First-principles data

PBE0-D3(BJ)//ωB97X-D3(BJ) predicts that dissociative electron attachment to gas-phase RuF3Cl yielding RuF2Cl⁻ + F (remark: not checked against measurements; a ground state's spin is unsure) has a thermodynamic threshold energy at 0 K of 0.18 eV.

r2SCAN-D4//ωB97X-D3(BJ) predicts that the gas-phase dissociative ionization e⁻ + MoO(NH2) → Mo(NH2) + O⁺ + 2 e⁻ (remark: not checked against measurements; a structure keeps a stray imaginary mode) has a thermodynamic threshold energy at 0 K of 20.32 eV.

ωB97M-V//ωB97X-D3(BJ) gives the gas-phase dissociative electron attachment e⁻ + NbMe4 → NbMe3⁻ + CH3 (remark: not checked against measurements) a thermodynamic threshold energy at 0 K of 2.21 eV.

ωB97M-V//ωB97X-D3(BJ) predicts that the gas-phase dissociative electron attachment e⁻ + GaCl2(NEt2) → GaCl2⁻ + NEt2 (remark: not checked against measurements) has a thermodynamic threshold energy at 0 K of 0.00 eV.

ωB97M-V//ωB97X-D3(BJ) gives the gas-phase dissociative electron attachment e⁻ + IrCp(C2H4)(CO) → IrCp(CO)⁻ + C2H4 (remark: not checked against measurements) a thermodynamic threshold energy at 0 K of 1.05 eV.

B2GP-PLYP-D3(BJ)//ωB97X-D3(BJ) gives the gas-phase dissociative electron attachment e⁻ + InMe2(acac) → InMe(acac) + CH3⁻ (acac: acetylacetonato) (remark: not checked against measurements) a thermodynamic threshold energy at 0 K of 2.81 eV.

CCSD(T)//ωB97X-D3(BJ) gives electron-impact cracking of HNSi gas to SiN⁺ + H + 2e⁻ (parent molecule: iminosilylene) (remark: not checked against measurements) a thermodynamic threshold energy at 0 K of 15.49 eV.

r2SCAN-D4//ωB97X-D3(BJ) gives the gas-phase dissociative electron attachment e⁻ + Si(OMe)3(OEt) → Si(OMe)2(OEt)⁻ + OCH3 (remark: not checked against measurements) a thermodynamic threshold energy at 0 K of 3.72 eV.